compound; symmetry; system; theory; remark; result
CuPdAsO(100); P4/nmm; 3.9 Å thick layer; LDA; doubtful; N(E) within ~0.2 eV of E_F 0.545 states/eV per atom
Pt3Cu2; R-3m; (0001) surface, 10.8 Å film; r²SCAN+SOC; -; N(E) within ~0.2 eV of E_F 0.712 states/eV per atom
AgAuZr2; P4mm; -; r2SCAN; -; "N(E) within ~0.2 eV of E_F 0.521 states/eV per atom; average Fermi velocity 4.963 10⁵ m/s"
Ni4Pd4Rh(100); I4/mmm; 7.9 Å thick layer; r2SCAN; -; "N(E) within ~0.2 eV of E_F 0.742 states/eV per atom; DOS spin polarization near E_F -62.52 %; maximum site-projected spin moment 1.092 Bohr magnetons"